Simulation summary

r²SCAN ΔSCF on r²SCAN+rVV10 geometries run on bare RuAl(110), surface Ru atom (bonded to 6 Al and 4 Ru, and to O of the adsorbate; 0.2 Å above the adsorbate-free surface's top heavy atom; one of 2 alike) beside intact adsorbed O2, coverage 1.00 per nm² (remark: its lab check passed, but had no case like this; at best metastable, as a reacted form is lower) finished: Ru 3d5/2 binding energy shift relative to the substrate peak = 0.62 eV, initial-state component of the Ru 3d5/2 binding energy shift with respect to the substrate line = 0.72 eV, core-hole screening contribution to the Ru 3d5/2 BE shift relative to the substrate signal = -0.10 eV